Calculated properties

- otherwise clean Ge(001)-2×1, reaction SiH2Cl* → SiH2* + Cl* (decomposition of an adsorbed fragment; the group's Cl moves to a surface Ge atom that is bonded to its site, and its Si atom bonds to a surface Ge atom that is bonded to its site) at neighbouring atoms of two dimers in one row (Ge-SiH2Cl and Ge-Cl), 2.56 nm² cell: RPBE//r²SCAN+rVV10 (remark: r2SCAN+rVV10 missed its lab check on barriers; the reference surface relaxed to a lower form) E_act 0.80 eV
- a-Zn2SiO4, reaction Zn-O + HF → Zn-F + H-O of one molecule with one Zn-O bond, one typical site: 1.95 Å bond, attacked Zn with 4 O neighbors, leaving O with 1 Si and 2 Zn neighbors, angles to the bond 109° and 135°: rev-vdW-DF2 on r²SCAN+rVV10 geometries (remark: barely checked against measurements; a learned potential made the glass; other bonds change too; probably about 0.2 eV too low, to judge by coupled cluster on molecules; the search is unsure in glasses with a metal; includes the molecule's move from another atom, where it may react more easily; the attacked bond doesn't fully break; a higher saddle may lie on the way) reaction barrier measured from the molecule's most stable state beside the bond 1.01 eV
- β-Si3N4(0001) terminated with 6.0 NH2 and 6.0 NH groups per nm², reaction N-Zr(NEtMe)3* + NH3 → N-Zr(NH2)(NEtMe)2* + HNEtMe (co-reactant's ligand exchange; following N-H* + Zr(NEtMe)4 → N-Zr(NEtMe)3* + HNEtMe; the grafted Zr is bonded to one NH and one NH2 of the surface), in-plane supercell area 1.50 nm²: ωB97M-V//r²SCAN+rVV10 with a CCSD(T) cluster correction (remark: r2SCAN+rVV10 missed its lab check on barriers) barrier height referenced to the adsorbed state 1.05 eV, TS energy vs. separated reactants 0.44 eV, barrier for the back reaction of the adsorbed products 0.38 eV
- H-covered Si(110) with one adatom bound to each topmost Si, etch step (*Si)(*SiH)2SiH + I(g) → (*Si)(*SiH)2Si• + HI(g) (I• taking H), A_cell = 1.25 nm²: HSE06-D3(BJ)//r²SCAN+rVV10 with a CCSD(T) cluster correction (remark: this method missed its lab check on barriers; a barrierless path may exist; no saddle was found; semilocal DFT tends to lower or remove radicals' barriers) E_act (adsorbed reactants → TS) 0.47 eV
- (100)-oriented LiF surface, ligand transfer F* + WCl6 → Cl* + WFCl5, which hands Cl to a top Li atom (originally bonded to 5 F), 1.18 nm² slab cell: r²SCAN+rVV10 (remark: this method missed its lab check on barriers; a higher saddle may lie on the way; a lower path may exist) E(TS) − E(adsorbed state) 1.25 eV, ETS relative to the separated reactants 0.80 eV, ETS − E_products(ads) 1.30 eV, effective barrier including desorption, defined as the largest rise from any state to a later state 1.25 eV
- AlAs (110) surface, otherwise clean, reaction Ga(C2H5)2* → GaC2H5* + H* + C2H4(g) (β-hydride elimination; the group's β H atom goes to a surface Al atom that is three or more bonds from its site) at two bonded surface atoms (Al-H and As-Ga(C2H5)2), in-plane supercell area 1.36 nm²: HSE06-D3(BJ)//r²SCAN+rVV10 (remark: not checked against measurements) E_act 1.41 eV, barrier for the back reaction of the adsorbed products 0.57 eV, energetic span of the reaction path, desorption included (largest rise from any state to a later one) 1.50 eV
- clean (110)-oriented GaAs surface, reaction PH3(g) → PH2* + H* (dissociative adsorption; PH2 goes to the Ga atom and H to the N atom) at two bonded surface atoms (bare Ga and bare N), in-plane supercell area 1.35 nm²: RPBE//r²SCAN+rVV10 (remark: r2SCAN+rVV10 missed its lab check on barriers) barrier height referenced to the adsorbed state 0.91 eV, TS energy vs. separated reactants 0.70 eV, reverse barrier 1.76 eV
- α-cristobalite SiO2(101) with 4.9 single silanols per nm², etch step (*NH)SiF2(CH3) + HF(g) → *NH2 + SiF3(CH3)(g) (HF breaking the last Si-N back bond), 1.63 nm² cell: HSE06-D3(BJ)//r²SCAN+rVV10 with a ωB97M-V cluster correction (remark: r2SCAN+rVV10 missed its lab check on barriers) E_act (adsorbed reactants → TS) 0.48 eV, ETS (relative to separated reactants) 0.05 eV, transition-state energy relative to the adsorbed products 1.03 eV, overall reaction barrier, taken as the greatest climb from any state to a later one on the energy profile including desorption 0.51 eV
- a-TiSi2O6, reaction Si-O + NH3 → Si-NH2 + H-O of one molecule with one Si-O bond, at a 1.6 Å scissile bond chosen as representative, where the attacked silicon has 4 O ligands and the leaving oxygen binds 1 Si and 2 Ti at 100° and 151° to the bond: r²SCAN+rVV10 (remark: barely checked against measurements; a learned potential made the glass; other bonds change too; probably about 0.2 eV too low, to judge by coupled cluster on molecules; the search is unsure in glasses with a metal; includes the molecule's move from another atom, where it may react more easily; the attacked bond doesn't fully break) reaction barrier measured from the molecule's most stable state beside the bond 2.13 eV
- clean (10-10)-oriented slab of wurtzite ZnO, ligand transfer O* + SiF4 → O-SiF3* + F*, which hands F to a top Zn atom (originally bonded to 3 O), 1.34 nm² slab cell: r²SCAN+rVV10 (remark: not checked against measurements; a higher saddle may lie on the way; the saddle covers only a later part of the step) E(TS) − E(adsorbed state) 0.48 eV, ETS relative to the separated reactants -1.43 eV
- fluorinated monoclinic ZrO2(-111), with 18.0 F per nm², ligand transfer F* + BBr3 → Br* + BFBr2, which hands Br to a top Zr atom (originally bonded to 5 F and 3 O), 1.33 nm² cell: HSE06-D3(BJ)//r²SCAN+rVV10 (remark: r2SCAN+rVV10 missed its lab check on barriers; a higher saddle may lie on the way; the starting site has a lower form; the surface is metastable, as it has a lower form) E(TS) − E(adsorbed state) 0.48 eV, ETS relative to the separated reactants -0.15 eV, ETS − E_intermediate for the reverse step 0.26 eV
- (0001)-oriented LaF3 surface, ligand transfer F* + Zn(C2H5)2 → C2H5* + ZnF(C2H5), which hands C2H5 to a top La atom (originally bonded to 9 F), 1.33 nm² slab cell: ωB97M-V//r²SCAN+rVV10 (remark: r2SCAN+rVV10 missed its lab check on barriers; a lower path may exist; the barrier may be largely the molecule's release from another site) E(TS) − E(adsorbed state) 1.86 eV, ETS relative to the separated reactants 1.06 eV, ETS − E_products(ads) 0.22 eV, effective barrier including desorption, defined as the largest rise from any state to a later state 2.58 eV
- (10-10)-oriented LaCl3 surface, ligand transfer Cl* + HI → I* + HCl, which hands I to a top La atom (originally bonded to 8 Cl), 1.96 nm² slab cell: ωB97M-V//r²SCAN+rVV10 (remark: r2SCAN+rVV10 missed its lab check on barriers; a lower path may exist; the saddle covers only part of the step; the saddle may be that of another motion) E(TS) − E(adsorbed state) 1.08 eV, ETS relative to the separated reactants 0.59 eV, ETS − E_products(ads) 0.84 eV, effective barrier including desorption, defined as the largest rise from any state to a later state 1.08 eV
- hydroxylated monoclinic HfO2(-111) with 2.3 terminal and 2.3 bridging OH/nm², reaction O-H* + VOCl3 → O-VOCl2* + HCl (first ligand exchange), in-plane supercell area 1.31 nm²: r²SCAN+rVV10 (remark: this method missed its lab check on barriers; a lower path may exist; the products lie above the transition state; the saddle covers only part of the step; the saddle may be that of another motion) activation energy from the start of the reaction path 0.11 eV, TS energy vs. separated reactants -1.18 eV
- Si0.5Ge0.5(100)-p(2×2) buckled-dimer surface, no adsorbates, etch step (*Ge)(*Si)(*SiI)GeI → (*Ge)(*Si)GeI2 + *Si (I moving from its neighbour; once the site has reacted with 1 I2), A_cell = 1.22 nm²: HSE06-D3(BJ)//r²SCAN+rVV10 (remark: r2SCAN+rVV10 missed its lab check on barriers; a higher saddle may lie on the way; one random arrangement of the alloy; other bonds change too; the saddle covers only a later part of the step) forward barrier height ΔE‡ 0.49 eV
- H/4H-SiC(000-1) at a coverage of one H on every surface C site, etch step (*Si)3CH + NF2(g) → (*Si)3C• + NHF2(g) (NF2• taking H), A_cell = 0.98 nm²: r²SCAN+rVV10 (remark: this method missed its lab check on barriers; on the hexagonally stacked one of this polytype's two terraces; semilocal DFT tends to lower or remove radicals' barriers) E_act (adsorbed reactants → TS) 0.77 eV, ETS (relative to separated reactants) 0.64 eV, overall reaction barrier, taken as the greatest climb from any state to a later one on the energy profile including desorption 1.27 eV
- fluorinated α-Al2O3(0001), θ(F) = 10.2 nm⁻², ligand transfer F* + GeCl4 → Cl* + GeFCl3, which hands Cl to a top Al atom (originally bonded to 2 O and 2 F), 1.37 nm² slab cell: HSE06-D3(BJ)//r²SCAN+rVV10 (remark: r2SCAN+rVV10 missed its lab check on barriers; the starting site has a lower form) E(TS) − E(adsorbed state) 0.45 eV, ETS relative to the separated reactants -0.03 eV, ETS − E_products(ads) 0.39 eV
- Au(111) clean surface, reaction NH3 → NH2* + H* (dissociative adsorption), in-plane supercell area 1.16 nm²: rev-vdW-DF2//r²SCAN+rVV10 (remark: r2SCAN+rVV10 missed its lab check on barriers) barrier height referenced to the adsorbed state 2.13 eV, TS energy vs. separated reactants 1.56 eV, reverse barrier 0.20 eV
- a-As2Se3, reaction As-Se + NH3 → As-NH2 + H-Se of one molecule with one As-Se bond, site selected as typical, As–Se distance 2.41 Å, first shell of 3 Se for the attacked As and 2 As for the leaving Se, As–Se–As = 94°: r²SCAN on r²SCAN+rVV10 geometries (remark: barely checked against measurements; a learned potential made the glass; other bonds change too; probably about 0.2 eV too low, to judge by coupled cluster on molecules; includes the molecule's move from another atom, where it may react more easily; a higher saddle may lie on the way) reaction barrier measured from the molecule's most stable state beside the bond 1.86 eV
- Nb(110) clean surface, reaction AlMe3 → AlMe2* + Me* (dissociative adsorption), in-plane supercell area 1.23 nm²: RPBE//r²SCAN+rVV10 (remark: r2SCAN+rVV10 missed its lab check on barriers) barrier height referenced to the adsorbed state 0.08 eV, TS energy vs. separated reactants -0.48 eV, reverse barrier 0.55 eV
- Ti(0001) with a terrace I coverage of 0.8 nm⁻², etch step *TiI3 + *I → TiI4(g) (the Ti is an adatom, and takes I from the terrace), 1.19 nm² slab cell: rev-vdW-DF2//r²SCAN+rVV10 (remark: not checked against measurements; its electronic state is in doubt; r2SCAN+rVV10's magnetism here may be an artefact) E_act 0.41 eV, ETS − E_products(ads) -0.01 eV, effective barrier including desorption, defined as the largest rise from any state to a later state 6.63 eV
- clean (10-10)-oriented AlN surface, reaction GeH4(g) → GeH3* + H* (dissociative adsorption; GeH3 goes to the N atom and H to the Al atom) at two bonded surface atoms (bare Al and bare N), in-plane supercell area 1.23 nm²: r²SCAN+rVV10 (remark: this method missed its lab check on barriers) barrier height referenced to the adsorbed state 0.30 eV, TS energy vs. separated reactants -0.26 eV, reverse barrier 1.80 eV
- hydroxylated (111) surface of bixbyite-type In2O3, bearing 3.4 bridging OH groups per square nanometre, reaction O-H* + InEt2(hmds) → O-InEt2* + SiMe3(NHSiMe3) (first ligand exchange; hmds = bis(trimethylsilyl)amido), in-plane supercell area 1.78 nm²: r²SCAN+rVV10 (remark: this method missed its lab check on barriers) barrier height referenced to the adsorbed state 0.23 eV, TS energy vs. separated reactants -1.72 eV, barrier for the back reaction of the adsorbed products 0.13 eV
- bare 2×1-reconstructed diamond(100) with symmetric dimers, etch step CF4(g) → CF3 (on 1 C) + F (on 1 C) (CF4 breaking its C-F bond), A_cell = 1.01 nm²: HSE06-D3(BJ)//r²SCAN+rVV10 (remark: not checked against measurements; r2SCAN+rVV10's magnetism here may be an artefact) E_act (adsorbed reactants → TS) 2.31 eV, ETS (relative to separated reactants) 2.17 eV, reverse barrier 4.26 eV, overall reaction barrier, taken as the greatest climb from any state to one after it 2.31 eV